Simulation summary

formula, space group, case, functional, remark, result
amorphous In-Ga oxide (In:Ga = 1:2), -, "O atom (bonded to 3 Ga; 3.96 Å from the defect) at interstitial H (charge -1; as a hydroxyl; nearest metals Ga at 2.4 Å, Ga at 2.4 Å, Ga at 2.5 Å, Ga at 2.7 Å and In at 2.9 Å)", HSE06 on r2SCAN geometries, "such values missed their lab check; a learned potential made the glass; metals trap two of the electrons, and in HSE06 such forms are almost never as stable as charge +1; includes a lasting rearrangement of the glass", ¹⁷O quadrupole coupling constant (C_Q) 6.56 MHz
non-crystalline In-Zn oxide of metal composition In:Zn = 2:1, -, "O atom (bonded to 3 In and 1 Zn; 2.93 Å from the defect) at interstitial H (charge -1; as H on metal; nearest metals Zn at 1.9 Å, In at 2.0 Å, Zn at 2.1 Å, Zn at 2.8 Å and In at 3.3 Å)", r²SCAN, "not checked against measurements; a learned potential made the glass; usually not the lowest form at this charge; without the cell's charged background, about 0.2 eV higher per unit of positive charge; with the core hole its sign may differ", "ΔE_B(O 1s, initial state) with respect to the pristine-film O average -0.34 eV; defect-induced initial-state shift in the O 1s binding energy of the same atom -0.08 eV"
freestanding (001)-oriented tetragonal Hf₀.₅Zr₀.₅O₂ (P42/nmc) thin film with a thickness of 6 cation layers, -, "planes indexed in a 3.6 × 3.6 × 5.2 Å lattice, alternating hafnium and zirconium planes, 2 Cl replacing oxygen at each of 1 site(s) per 26 Å² per face", PBEsol on r2SCAN+rVV10 geometries, not checked against measurements; it may have no barrier to the lower form; only metastable, "surface energy σ (mean of both faces, relative to the crystal and free HCl and H2O at 0 K) 1.16 J m⁻²; energy measured from bulk monoclinic (P21/c) and reservoirs of free HCl and H₂O at 0 K 415.9 meV per cation"
uncovered (111) face of iridium, -, "C atom (in C8H24N4Ta; bonded to 3 H and N; one of 8 alike) of the adsorbed product of the step Ta(NMe2)5 → Ta(NMe2)4* + NMe2*, θ = 0.98 nm⁻²", r2SCAN on r2SCAN+rVV10 geometries, the product may have lower forms, ground-state q_Bader(C) 0.30 e; q_Bader(C) with the core hole (hole charge included) -0.80 e; adsorbate's uptake of Bader electrons in response to core ionisation (overstates the charge transfer) 0.61; spread of initial-state C 1s binding-energy shifts over like sites (maximum minus minimum) 0.50 eV
acidic hydrolysis of Si(OH)₃-OH at the Si-O bond by H₃O⁺ in aqueous solution, -, "microsolvated by 2 extra waters, 1 mol/L etchant, associative route", ωB97M-V/C-PCM//B3LYP-D4, "this method missed its lab check; probably too high, as the hydronium must stay beside the bond", ΔG‡ at 25 °C (maximum rise in G from the reactants or any prior minimum) 53.8 kJ mol⁻¹; common logarithm of the transition-state theory (TST) rate per bond per second in 1 molar etchant at 25 °C 3.4
fluorine at a Σ5 (001) twist grain boundary in face-centered cubic copper, -, "Cu-site substitution, solute areal density 1.56 nm⁻²", r²SCAN, -, minimum F-Cu internuclear distance 2.02 Å; Bader charge of the F solute -0.76 e; normal expansion relative to the clean grain boundary 0.00 Å
MoN, Pnma, "interstitial P, most stable site, P takes a site of N and pushes that atom out, P next to 6 Mo and 7 N, host N displaced off the lattice sites", r²SCAN, -, lowest of the three local vibrational mode energies of P (host atoms fixed) 55 meV; intermediate ħω of the three localized P modes in a rigid host lattice 57 meV; ħω_max of the three P modes (fixed host) 60 meV
amorphous Ga2O3, -, "O atom (bonded to 3 Ga; 3.20 Å from the defect) at an O vacancy (charge 0; the missing O was bonded to 3 Ga; nearest metals Ga at 1.4 Å, Ga at 1.7 Å, Ga at 2.3 Å, Ga at 3.0 Å and Ga at 3.6 Å)", r²SCAN, not checked against measurements; a learned potential made the glass; with the core hole its sign may differ, "ΔE_B(O 1s, initial state) with respect to the pristine-film O average 0.20 eV; defect-induced initial-state shift in the O 1s binding energy of the same atom 0.01 eV"
gaseous W(CO)4(NCMe), -, name: (acetonitrile)tetracarbonyltungsten, G0W0@ωB97X-D3(BJ)//ωB97X-D3(BJ), not checked against measurements, "ionization energy of occupied level 13, counted from the highest, degenerate levels grouped 16.2 eV; ionization energy of occupied level 14, counted from the highest, degenerate levels grouped 16.7 eV; ionization energy of occupied level 15, counted from the highest, degenerate levels grouped 17.4 eV; ionization energy of occupied level 16, counted from the highest, degenerate levels grouped 18.4 eV; ionization energy of occupied level 17, counted from the highest, degenerate levels grouped 19.0 eV; ionization energy of occupied level 18, counted from the highest, degenerate levels grouped 19.3 eV"
O vacancy close to the Al₀.₂₅Ga₀.₇₅N(0001)/Al₂O₃ interface, -, "1.7 Å into the amorphous Al2O3 from interface 2, the N face, (000-1), of Al0.25Ga0.75N against Al2O3, total charge +1, reaction: H in the O vacancy → the vacancy + H on a nearby anion", r2SCAN + transition-state theory with a kT/h prefactor, one path at one site in one model; a higher saddle may be missing; the products have a lower arrangement; not checked against measurements, "log10 k_−1 (k_−1 in s⁻¹, reverse step, ZPE-corrected) at 125 °C 3.8; log10 k_−1 (k_−1 in s⁻¹, reverse step, ZPE-corrected) at 400 °C 7.7"
Si₃N₄-covered Si(001), -, Si atom (bonded to 4 N at 1.72 Å; 2.3 Å from the defect's centre; 1.0 Å into the amorphous Si3N4 from the interface) at interstitial H (charge 0; spin moment 1 μB; 0.3 Å into the Si from the interface) in a stack, HSE, "one small model of the interface; the H stays a proton, with its electrons on the stack's own atoms", net charge on Si from ground-state IAO population analysis 1.47 e
amorphous In-Ga-Zn oxide (In:Ga:Zn = 2:2:1), -, "O atom (neighbours In at 2.02 Å (which has 5 O), In at 2.11 Å (6 O), In at 2.15 Å (6 O)), defect-free, quenched sample 8, 1 eV broadening, energy scale calibrated to ZnO's measured peak", r2SCAN with a full core hole, such values missed their lab check; a learned potential made the glass, O K-edge XANES onset energy at σ = 0.25 Mb 530.94 eV; spectral centroid E_c of the oxygen K-edge absorption in the range 528 to 548 eV 538.06 eV; energy of the 1st of 3 peaks in the oxygen K-edge X-ray absorption spectrum 533.1 eV; photon energy of O K-edge absorption peak 2 of 3 537.8 eV; hν at O K-edge XAS peak 3 of 3 544.3 eV
bare (1̄11) surface of monoclinic HfO₂, -, "N atom (bonded to 2 C and Zr; one of 2 alike) of intact adsorbed Zr(NMe2)4, θ = 0.76 nm⁻²", HSE06 ΔSCF on r2SCAN+rVV10 geometries, "its lab check passed, but had no case like this", "N 1s binding energy (referenced to the vacuum level of the adsorbate-free surface, calibrated to one measured line) 402.42 eV"
"layered hexagonal AlN co-doped with 16.7 cat% Zn and 16.7 cat% Si, held flat", -, "in-plane lattice fixed to that of wurtzite (0001) at -2% biaxial strain, one Al₃₂Zn₈Si₈N₄₈ special quasirandom structure", r2SCAN+rVV10, -, average Bader charge per Al atom 2.51 e; average Bader charge per Zn atom 1.11 e; average Bader charge per Si atom 3.15 e; average Bader charge per N atom -2.39 e
GaN (gallium nitride), -, "defect pair of the F interstitial and Sc on the Ga site, overall spin moment 1 μB when the defect charge is 0, 0 μB when it is -1", r²SCAN, one charge is never the lowest (negative U); from an extrapolated curve; such values missed their lab check, "relaxation energy in charge state 0, from the equilibrium geometry of charge state -1 0.87 eV; Huang–Rhys factor in charge state 0, starting from the geometry of charge state -1 40"
wurtzite BeO, P63mc, interstitial Ti, DD-RSH-CAM, a lower state may be missing; a further charge may be stable; this method missed its lab check, most positive stable charge state 4 e; lowest stable charge state -4 e
α-cristobalite SiO₂(101) slab bearing 4.9 single silanols (≡Si-OH) per square nanometer of surface, -, "band of the bend of CH bonded to two C and Hf (mixed with the C-C stretch of CH bonded to two C and Hf; the 2nd highest in wavenumber of 5 such; 2 modes per cell) at the reacting site after the step O-Hf(C5H5)(NMe2)(OH)* + H2O → O-Hf(C5H5)(OH)2* + HNMe2 (earlier: HfCp(NMe2)3 binds at O-H and loses NMe2 as HNMe2, then H2O replaces the grafted group's NMe2 with OH, releasing HNMe2), computational cell 1.6 nm² in area", GGA-PBEsol, not checked against measurements; the product may have lower forms, infrared band strength per cell for out-of-plane polarisation 8.7 km/mol
gas-phase electron-impact dipolar dissociation of NbF₅(C5H5N) to NbF₅⁻ + C5H5N⁺ + e⁻, -, py: pyridine, B2GP-PLYP-D3(BJ)//ωB97X-D3(BJ), not checked against measurements, thermodynamic threshold (T = 0 K) 8.66 eV
rutile SnO2, P42/mnm, "Ir on Sn's site, charge +1, spin 1, about D2h symmetry, nucleus: Sn with 6 O at 2.06 to 2.07 Å, 4.77 Å from the atom with the most spin, mean of 4 alike", r2SCAN on HSE06 geometries, the isotropic part lacks core polarization, isotropic ¹¹⁹Sn hyperfine coupling constant A_iso 2.80 MHz; anisotropic ¹¹⁹Sn hyperfine coupling constant b (A∥ = a + 2b) -0.23 MHz
c-boron nitride, -, "defect pair of C on the N site and C on the N site, charge -1, spin 1/2, about C2v symmetry, nucleus: B with 2 N at 1.55 Å and 2 C at 1.62 Å, 1.62 Å from the atom with the most spin", HSE, in a test radical the isotropic part was over 25% off the all-electron value, smallest-magnitude principal value of the ¹¹B hyperfine tensor 9.14 MHz; intermediate-magnitude principal value of the ¹¹B hyperfine tensor -37.2 MHz; largest-magnitude principal value of A(¹¹B) -40.3 MHz; core contribution to A_iso(¹¹B) -20.1 MHz
shorted MIM structure with TiC(001) plates and a (001)-oriented P4mm PbZr₀.₅Ti₀.₅O₃ insulator, -, "16 cation planes thick, ending in (Zr,Ti)O2 below and PbO above, ordered alloy, rock-salt TiC strained to fit the film, abrupt single-domain model, at the bottom electrode", PBEsol with a finer k-mesh on r2SCAN+rVV10 geometries, "the same calculation in r2SCAN+rVV10 missed its lab check; the electrode is strained by up to 7.7%; carriers spilled into the film in r2SCAN+rVV10, so barriers and fields reflect a pinned band edge, not the interface; includes any change in the interface's bonding", n-type SBH difference between polarization states (away from minus toward the electrode) 0.92 eV
SiO₂-on-GaN heterostructure with (11̄00) substrate orientation, -, O atom (bonded to 1 Si at 1.60 Å and 1 Ga at 1.83 Å with an angle of 124°; 3.6 Å from the defect's centre; 0.7 Å into the amorphous SiO2 from the interface) at an N vacancy with added 2 H (charge +1; 0.3 Å into the amorphous SiO2 from the interface) in a stack, HSE, one small model of the interface; atoms move off their sites; a lower structure may be missing, net charge on O from ground-state IAO population analysis -0.87 e
intermediate in the aqueous cleavage of the Si-O bond of Si(OH)3-OTi(OH)3 (a cluster model of a silicate of Ti) by HF2⁻, -, "3 further explicit waters, etchant at 1 mol/L, associative path; at this point: adduct", B3LYP-D4/C-PCM, -, angle between the newly formed bond and the leaving-group bond 179 deg
Si(100)-(2×1) with the dangling bond of each dimer atom saturated by H, -, "band of the scissor of CH2 bonded to two C (one mode per cell) at the reacting site after the step Si-H* + Ru(EtCp)(dmpd) → Si-Ru(EtCp)* + Hdmpd (dmpd = 2,4-dimethylpentadienyl), computational cell 1.2 nm² in area", rev-vdW-DF2, not checked against measurements; the product may have lower forms, infrared band strength per cell for out-of-plane polarisation 2.0 km/mol